Simulation summary

When WMoS3Se (P3m1) is calculated with PBE+D3(BJ), the formation energy is -0.87 eV/atom.

We ran AM05 on Li6CSe (P-6m2) and found that its formation energy is -0.21 eV/atom.

When Al2Pb (Fm-3m) is calculated with PET-OMat-S (machine-learned potential), the formation energy is 0.46 eV/atom.

We ran WC on rock-salt vanadium mononitride (remark: doubtful: it includes the strain energy of another functional's geometry) and found that its formation energy is -1.10 eV/atom. Experimentally, it has a formation enthalpy of -217.5 kJ/mol (298 K).

When TiNbC (P3m1) is calculated with DFT (LDA) (remark: doubtful: it includes the strain energy of another functional's geometry), the formation energy is -0.57 eV/atom.

We ran rev-vdW-DF2 on Ge2BiAsTe5 (P3m1) and found that its formation energy is -0.10 eV/atom.

We ran DFT-r2SCAN on Nb2C (P-3m1) (remark: doubtful: it includes the strain energy of another functional's geometry) and found that its formation energy is -0.63 eV/atom. In experiments on Nb2C (phase not stated), the formation enthalpy is -45.4 kcal/mol, or -0.656 eV/atom (298 K).

When Hf2TiIrSi4 (Pm) is calculated with PET-OMAD-S (machine-learned potential), the formation energy is -0.67 eV/atom.

We ran MACE-MPA-0 (machine-learned potential) on Ti3W2Si3 (P63/mcm) and found that its formation energy is -0.59 eV/atom.

We ran DFT-PBE on BaTiS2H2 (Pmm2) and found that its formation energy is -0.92 eV/atom.

We ran DFT-PBE on Li2NbBiO6 (R3) and found that its formation energy is -1.79 eV/atom.

We ran SevenNet-l3i5 (machine-learned potential) on manganese nickel nitride (Mn3NiN) (P-4m2) (remark: doubtful) and found that its formation energy is -0.20 eV/atom.

We ran DFT-PBEsol on InGaAl2NAs3 (Amm2) and found that its formation energy is -0.20 eV/atom.

When Ba2ZrTiO6 (P4/mmm) is calculated with DFT-PBE (remark: doubtful: it includes the strain energy of another functional's geometry), the formation energy is -3.16 eV/atom.

We ran DFT (LDA) on AlPb2BiO6 (Fm-3m) (remark: doubtful: it includes the strain energy of another functional's geometry) and found that its formation energy is -1.68 eV/atom.

We ran PW91 on Ba2AlTaSe6 (P4/mmm) (remark: doubtful: it includes the strain energy of another functional's geometry) and found that its formation energy is -1.18 eV/atom.

When Pd3Au5 (P4mm) is calculated with DFT-PBE, the formation energy is -0.06 eV/atom.

We ran DFT (LDA) on NbPt2Se4Te2 (C2/m) and found that its formation energy is -0.30 eV/atom.

We ran SevenNet-0 (machine-learned potential) on InScO3 (R32) and found that its formation energy is -2.56 eV/atom.

When MoGeC2 (P3m1) is calculated with DFT (LDA) (remark: doubtful: it includes the strain energy of another functional's geometry), the formation energy is 0.56 eV/atom.

We ran DFT-r2SCAN on VCrB7C (Pm) (remark: doubtful: it includes the strain energy of another functional's geometry) and found that its formation energy is -0.18 eV/atom.

We ran PET-OMat-S (machine-learned potential) on Ag2GaFeTe4 (I-4) and found that its formation energy is -0.11 eV/atom.

When thortveitite-type lutetium pyrosilicate is calculated with DFT-r2SCAN (remark: doubtful: it includes the strain energy of another functional's geometry), the formation energy is -3.60 eV/atom.

We ran DFT-r2SCAN on In4GaBSb6 (Cm) and found that its formation energy is -0.02 eV/atom.